First-principles data

| formula | method | remark | surface migration energy by the hopping mechanism, second easiest direction [eV] |
|---|---|---|---|
| single Si adatom on Si(100)-(2×1), with one Cl on each dimer atom | HSE06//r2SCAN+rVV10 | the same calculation in r2SCAN+rVV10 missed its lab check on barriers; the adatom is metastable, as it's lower once it enters or rearranges the surface; it may sink or react before it hops; may depend on the cell and k-mesh | 1.356 |
| one O atom adsorbed on bare NiSi(010) (Pnma, b < a and b < c) | r2SCAN+rVV10 | this method missed its lab check on barriers; probably depends on the cell's size; the thin slab distorts; the surface is metastable, as it has a lower form | 2.923 |